Within DFT (PBE), LaTiPb (P63/mmc) is found to have a heat of formation of -0.1 eV atom⁻¹.

La<sub>2</sub>CH<sub>2</sub> (I-4m2, no. 119) was studied in DFT (PBEsol), where its heat of formation equals -0.1 eV atom⁻¹.

Within r2SCAN meta-GGA, Sn<sub>4</sub>InAgAu<sub>2</sub> (P2/m, no. 10) is found to have a heat of formation of 0.0 eV atom⁻¹.

HfTi3Si8 (Imm2) was studied in MACE-MPA-0 (machine-learned potential), where its heat of formation equals -0.6 eV atom⁻¹.

WPtS<sub>4</sub> (P2/m, no. 10) was studied in vdW-DF-cx, where its heat of formation equals -0.5 eV atom⁻¹.

MoRe (Cmm2) was studied in r2SCAN meta-GGA (remark: doubtful: it includes the strain energy of another functional's geometry), where its heat of formation equals 0.1 eV atom⁻¹.

TiMo3N4 (P-3m1) was studied in MACE-MPA-0 (machine-learned potential), where its heat of formation equals -0.7 eV atom⁻¹.

BiSc<sub>2</sub>O<sub>4</sub>Br (P4/mmm, no. 123) was studied in MACE-MPA-0 (machine-learned potential), where its heat of formation equals -2.6 eV atom⁻¹.